DFT results

fluorinated monoclinic HfO2(-111), with 18.3 F per nm², reaction Hf(TMEDA)* + 4 F* → Hf vacancy + HfF4(TMEDA)(g) (TMEDA = tetramethylethylenediamine) at a top Hf atom (originally bonded to 6 F; already out on the surface, 6.3 Å from its lattice site), in a rebuilt form of the surface, 1.31 nm² cell; rev-vdW-DF2//r2SCAN+rVV10 (remark: not checked against measurements; the surface has many rebuilt forms, and lower ones may exist; the surface is metastable, as it has a lower form); desorption energy of the etching product: 2.57 eV